Compound; Symmetry; Method; Electron effective mass m* [mₑ]
Cs5F4Br; C2/m; AM05; 0.42